Simulation summary

At the GGA-PBEsol level, the (10-10) surface of SrNiCu2Ga4 (R-3m) (3.6 Å film) shows a work function Φ of 4.03 eV.
At the GGA-PBEsol level, the (10-10) CePd2In surface (P63/mmc) (4.0 Å slab) shows a work function Φ of 3.37 eV.
According to MS-B86bl, NaLiZnTe2 (P3m1) has an effective mass of electrons of 0.13 m_0.
According to HSE06, S substituting for As (site 1 of 3) in SrPt4As6 (C2/c) (sublattice concentration 1/24) has a calculated largest energy gap near the Fermi level of 0.369 eV and a calculated electronic gap between occupied and empty levels of 0.000 eV.